First-principles data

DFT (PBEsol) gives rhombohedral Ba6Ni5O15 (No. 155) a ΔE_f of -1.9 eV atom⁻¹. hybrid DFT (HSE06) predicts that a neutral Zn vacancy (site 4 of 4) in Hf3CuZn8 (Cm) (36-atom cell) has a density of states within about 0.4 eV of the Fermi energy of 0.475 states/eV per atom. r2SCAN+D4 predicts that rhombohedral lutetium oxybromide (No. 166) has an average electron effective mass of 1.32 m_e. r2SCAN+D3(BJ) predicts that a Li atom occupying a Ge lattice site (Li(Ge)) in rutile germanium oxide (No. 136) (1 in 8) has a net spin magnetic moment per cell of 3 Bohr magnetons and a highest spin moment of any atom of 0.370 Bohr magnetons. hybrid DFT (HSE06) predicts that the tetragonal Nb5Pt4Cu (110) surface (No. 123) (5.9 Å film) has a work function Φ of 4.3 eV. hybrid DFT (HSE06) predicts that the (110) surface of SrPt2In3 (Cmcm) (6.7 Å film) has a computed band-gap energy of 0.0 eV. hybrid DFT (HSE06) predicts that the monoclinic RhNbO4 (010) surface (No. 13) (11.4 Å film) has a nearest-neighbor distance averaged over all atoms of 1.908 angstrom, a slab thickness between the outermost nuclei of 10.19 angstrom and a shortest interatomic distance d_min of 1.840 angstrom. rev-vdW-DF2 gives the monoclinic HfTi4C5 (100) surface (No. 12) (8.9 Å film) a density of states within about 0.2 eV of the Fermi energy of 0.540 states/eV per atom. DFT (PBEsol) gives cadmium metagermanate ilmenite a computed band-gap energy of 1.6 eV. PET-MAD-S 1.6 (machine-learned potential) predicts that rhombohedral Ca4Pd2Au (No. 166) has a C44 of 22.19 GPa, a Poisson's ratio (Voigt–Reuss–Hill average) of 0.331, a longitudinal sound velocity v_l (polycrystalline) of 3.498 km/s, a transverse sound velocity v_t of the polycrystalline aggregate of 1.759 km/s and a θ_D from elastic constants of 199.8 K. r2SCAN+D3(BJ) predicts that the tetragonal MgAg2Cu (100) surface (No. 139) (10.0 Å film) has a work function Φ of 4.0 eV. DFT (r2SCAN) predicts that the monoclinic LiFeSi2O6 (001) surface (No. 15) (9.9 Å film) (remark: not the ground state) has a VBM depth below vacuum of 6.5 eV.